DFT results

r2SCAN+rVV10 predicts that the reaction Ru(tmm)(CO)3 → Ru(tmm)(CO)2* + CO (Ru(tmm)(CO)3 = tricarbonyl(trimethylenemethane)ruthenium) at a full inhibitor layer of (dimethylamino)trimethylsilane (bound by SiMe3(NMe2) + H* → SiC3H9* + C2H7N; 2.5 per nm²) on amorphous HfO2 with 6.7 OH per nm² (1.19 nm² cell) (remark: an unconfirmed saddle; one patch of a glass that a learned potential made) has a Bader charge of the reacting O atom at the transition state of -1.24 e, a Bader charge of the reacting Ru atom at the transition state of 0.91 e and a Bader charge of the reacting C atom at the transition state of 1.00 e.
LAK + Boltzmann transport predicts that Al-terminated θ-CuAl2(110) with 4.3 Cl atoms per nm², deposited at random and annealed (mean of 2 samples, cut with its top layer 1.35 Å above the next (Al) layer, termination variant 1, 163 Å² surface cell) (remark: the same calculation in r2SCAN missed its lab check on pure metals) has a diffuseness 1 - p of electron scattering (share of drift momentum lost, 0 if specular) of 0.696, an added resistivity times thickness per surface of a thick film (averaged over current directions) of 9.35 μΩ cm nm, an added resistivity times thickness per surface of a thick film (current along [001]) of 8.83 μΩ cm nm and an added resistivity times thickness per surface of a thick film (current along [1-10]) of 9.88 μΩ cm nm.
r2SCAN ΔSCF predicts that an O atom (neighbours Zn at 1.99 Å (which has 4 O), In at 2.18 Å (6 O), In at 2.20 Å (5 O), In at 2.20 Å (5 O); 2.79 Å from the defect) at an O vacancy holding one H (charge +1; as H on metal; the missing O was bonded to 3 In and 1 Zn; nearest metals Zn at 1.8 Å, In at 2.2 Å, In at 2.3 Å, In at 2.5 Å and In at 3.6 Å) in a-In–Ga–Zn–O with cation ratio In:Ga:Zn = 5:1:3 (remark: not checked against measurements; a learned potential made the glass; without the cell's charged background, about 0.2 eV higher per unit of positive charge) has a core-level O 1s binding-energy shift (relative to its element's mean in the defect-free film) of -0.08 eV.
HSE06+rVV10 on r2SCAN+rVV10 geometries predicts that single Cr atom on free-standing ML 1H-MoS$_{2}$ with one empty S column (remark: the same calculation in r2SCAN+rVV10 missed its lab check) has a binding energy (at its deepest site, against the free atom, positive if bound) of 2.79 eV and an energy relative to an adatom on the pristine sheet (at its deepest site) of -1.57 eV.
DFT (r2SCAN) predicts that slip by 1/6[11-2] on (111) in Rh (Fm-3m) (under 3% compressive strain along the plane's normal, counting the work against that constant stress) has a slip vector length of 1.552 Å.
ωB97M(2)//PBE0-D3(BJ) gives the gas-phase reaction Al(NEtMe)3 + NH3 → Al(NH2)(NEtMe)2 + HNEtMe (remark: not checked against measurements) a reaction enthalpy at 298 K of -5.3 kJ/mol.
r2SCAN+rVV10 predicts that C in place of N at the 180° domain wall on (10-10) in wurtzite AlN (the zigzag inversion boundary IDB*, charge -1, one defect per 93 Å² of wall) (remark: not checked against measurements; uncorrected for its images' field, which can attract the wall) has a binding energy to the wall (positive if they attract) of 0.034 eV and a size of its energy difference between the two domains of 0.000 eV.
ωB97X-D3(BJ) predicts that Co(CO)3 + N2O → CoO(CO)3 + N2 (O transfer, gas phase) has a Hirshfeld charge on the Co in the first reactant of 0.06 e, a N-O distance (reacting bond in the second reactant) of 1.18 Å, a N-O Mayer bond order (reacting bond in the second reactant) of 1.74 and a Hirshfeld charge on the N at the reaction site in the second reactant of 0.22 e.
ωB97M-V//ωB97X-D3(BJ) predicts that the loss of H⁻ from SnHF$_{2}$ on gas-phase electron attachment to leave neutral SnF$_{2}$ (remark: not checked against measurements) has a thermochemical threshold energy at 0 K of 0.05 eV.
binary-encounter-Bethe (BEB) theory on Hartree-Fock orbitals with an ωB97M-V threshold gives gaseous Ir(thd) (name: (2,2,6,6-tetramethyl-3,5-heptanedionato)iridium) (remark: not checked against measurements; Hartree-Fock's electronic state may differ from DFT's) a total electron-impact ionization cross section at 8 eV of 0.396 Å², a total electron-impact ionization cross section at 10 eV of 1.42 Å², a total electron-impact ionization cross section at 12 eV of 2.85 Å², a total electron-impact ionization cross section at 15 eV of 5.82 Å², a total electron-impact ionization cross section at 20 eV of 13.1 Å² and a total electron-impact ionization cross section at 30 eV of 24.2 Å².
harmonic transition-state theory on r2SCAN+rVV10//rev-vdW-DF2 predicts that the reaction Al(MeCp)(CH3)* → Al(CH3)* + (MeCp)* on Al/Sc-terminated Al3Sc(111) (remark: the same calculation in rev-vdW-DF2 missed its lab check on barriers; the saddle has no imaginary mode on a rigid slab) has a log10 of the forward rate constant in s⁻¹ (200 °C) of 12.0, a log10 of the forward rate constant in s⁻¹ (300 °C) of 12.2, a log10 of the forward rate constant in s⁻¹ (400 °C) of 12.3 and a log10 of the backward rate constant in s⁻¹ (300 °C, per site at unit coverages) of 3.9.
DFT (r2SCAN) gives hydrogen diffusing interstitially in platinum (Pt) (Fm-3m) (at the highest-energy saddle point for 3D diffusion, H coordinated by 6 Pt) (remark: run without spin, though r2SCAN would give the crystal moments) a shortest H-Pt distance of 1.79 Å, a distance of H from the nearest ideal Pt site of 1.73 Å and a length of H's hop of 0.64 Å.
r2SCAN+rVV10 predicts that platinum cluster containing 4 atoms, supported on tungsten(110) (most stable horizontal arrangement) has a shortest Pt-Pt distance within the cluster of 2.70 Å, a shortest distance to a surface W atom of 2.52 Å, a net Bader charge on the cluster of -2.96 e, a net Hirshfeld spin moment on the cluster of 0.0 μB and an adhesion energy against the free cluster frozen in this shape (positive if bound) of 21.46 eV.
DFT (r2SCAN) gives an In atom (bonded to 5 O; 3.74 Å from the defect) at an O vacancy (charge 0; the missing O was bonded to 1 In, 1 Ga and 2 Zn; nearest metals Ga at 1.5 Å, Zn at 1.5 Å, In at 2.2 Å, Zn at 2.5 Å and Zn at 3.6 Å) in amorphous phase of InGaZnO$_{4}$ (3 K/ps quench) (remark: not checked against measurements; a learned potential made the glass; with the core hole its sign may differ) an initial-state In 1s binding-energy shift (relative to its element's mean in the defect-free film) of -0.04 eV and an initial-state In 1s binding-energy shift (relative to the same atom without the defect) of -0.07 eV.
hybrid DFT (HSE06) gives oxygen vacancy (V_O) close to the interface between amorphous Al$_{2}$O$_{3}$ and amorphous SiO$_{2}$ (2.1 Å from interface 1 in a-Al$_{2}$O$_{3}$, coordinated by 3 Al) (remark: one site in one model; a metastable level; an unsure charge correction; a lower structure may be missing; this method missed its lab check) a transition level above valence band of amorphous Al2O3 (+2/+1) of 4.38 eV, a transition level below conduction band of amorphous Al2O3 (+2/+1) of 1.05 eV, a transition level above valence band of amorphous SiO2 (+2/+1) of 4.90 eV and a transition level below conduction band of amorphous SiO2 (+2/+1) of 2.57 eV.
DFT (r2SCAN) gives ZrO$_{2}$ with the monoclinic P21/c structure, Sc acceptors on 6.25% of the cation sublattice, O-site vacancies (1.56%) providing charge compensation (coherent with the (111) plane of the polar phase at -1% biaxial strain, in its own most stable orientation, one SQS supercell (Zr$_{30}$Sc$_{2}$O$_{63}$)) (remark: not checked against measurements; the monoclinic phase is strongly distorted) a shortest edge of the pseudocubic cell of 5.090 Å, a middle edge of the pseudocubic cell of 5.192 Å and a longest edge of the pseudocubic cell of 5.393 Å.
r2SCAN+rVV10 gives Al on the Zr sublattice paired with a missing O atom at the 180° ferroelectric domain wall on (010) in polar orthorhombic (Pca2₁) ZrO$_{2}$ (opposite sign of tetragonal distortion in the two domains, no polar-layer offset, local Pbca structure, defect of charge +1 at fractional coordinates (0, 0, 0) and (-0.25, -0.25, 0.25) of the paraelectric parent, 3-coordinated oxygen site, wall area 54 Å² per defect) (remark: not checked against measurements; uncorrected for its images' field, which can attract the wall) a binding energy to the wall (positive if they attract) of 0.038 eV and a size of its energy difference between the two domains of 0.001 eV.
LAK on r2SCAN geometries gives an O atom (neighbours Zn at 1.98 Å (which has 4 O), Zn at 2.01 Å (4 O), Zn at 2.12 Å (4 O), In at 2.25 Å (5 O); 2.31 Å from the defect) at interstitial H (charge 0; as H on metal; nearest metals Zn at 1.8 Å, Zn at 2.4 Å, Zn at 2.4 Å, Zn at 2.7 Å and Zn at 3.1 Å) in a-In–Ga–Zn–O with cation ratio In:Ga:Zn = 1:1:2 (remark: a learned potential made the glass; this form is never the stable one in HSE06) a net s spin on the atom (in its PAW sphere) of 0.006 electrons and a net p spin on the atom (in its PAW sphere) of 0.137 electrons.
RPBE ΔSCF on r2SCAN+rVV10 geometries predicts that a Zn atom (bonded to 3 Ir of the surface) of the adsorbed product of the step ZnEt* → Zn* + Et* (earlier: ZnEt2 dissociates at its bond to Et) on clean (111) surface of iridium (surface concentration Γ = 0.98 nm⁻²) (remark: not checked against measurements; the product may have lower forms) has a core-level Zn 2p3/2 binding-energy shift (relative to Zn bonded to 2 C in gaseous ZnEt2, after adding the adsorbate-free surface's work function) of -1.82 eV.
a mean-field microkinetic model on RPBE//rev-vdW-DF2 (worse than guessing on published processes) predicts that thermal ALD of Mo on Mo(111) from Mo((CH3)3CN)2(N(CH3)2)2, then O3, then H2 (doses: 10 Pa for 2 s then 100 Pa for 10 s then 100 Pa for 10 s, with 5 s purges) (remark: this model missed its lab check; the model has no sink for the precursor's carbon, so any that stays limits growth; saturation is unsure, as dense layers rebuild the surface; no growth of Mo, with solid Mo4O11 favoured; that may be false, as this functional puts deposition too far uphill; the outcome rests on a by-product's vapour pressure, which is very unsure; the cycles swing, perhaps falsely, and their mean is taken) has a net Mo growth per cycle (300 °C) of -0.054 atoms/nm².
ωB97M-V/SMD//B3LYP-D4 predicts that the aqueous cleavage of the Sc-O bond of Sc(OH)2(H2O)-OSc(OH)2(H2O) (a cluster model of Sc2O3) by acid hydrolysis with H3O⁺ (3 further explicit waters, etchant at 1 mol/L, hydrolysis) (remark: this method missed its lab check; the change with temperature is unreliable; the metal has fewer neighbors than in many solids, so may react far more easily than its film; the metal may hold too few waters; ωB97M-V's barriers on metals are below measured ones; forms with a further bridge, which can be much lower, were left out) has a Gibbs energy barrier at 80 °C (largest rise from the reactants or any minimum reached first) of 67.9 kJ/mol, a log10 of the Eyring rate per bond in s⁻¹ (80 °C, 1 mol/L of etchant) of 2.8, a Gibbs energy barrier at 160 °C (largest rise from the reactants or any minimum reached first) of 73.0 kJ/mol and a log10 of the Eyring rate per bond in s⁻¹ (160 °C, 1 mol/L of etchant) of 4.2.
ωB97X-D3(BJ) predicts that gaseous SiHBr2I⁻ (doublet, anion of: dibromoiodosilane) has a Si-H distance of 1.487 Å, a shortest Si-Br distance (center to ligand) of 2.285 Å, a longest Si-Br distance (center to ligand) of 2.404 Å, a Si-I distance of 2.692 Å, a Br-Si-Br angle of 101 degrees and a smallest Br-Si-H angle of 96 degrees.
r2SCAN+rVV10 predicts that wurtzite AlN doped with 4.17% Nd on the cation sites (unstressed, disorder represented by a single Al$_{46}$Nd$_{2}$N$_{48}$ quasirandom cell) (remark: not checked against measurements) has a lattice constant a of 3.137 Å and a lattice constant c of 5.022 Å.
optB88-vdW//r2SCAN+rVV10 predicts that the reaction F* + aniline → NHPh* + HF on amorphous Al$_{2}$O$_{3}$ slab terminated by 7.2 F per nm² (lateral cell area: 1.11 nm²) (remark: r2SCAN+rVV10 missed its lab check on barriers; one patch of a glass that a learned potential made; the slab has a lower form) has a transition-state energy (relative to the separated reactants) of 0.20 eV.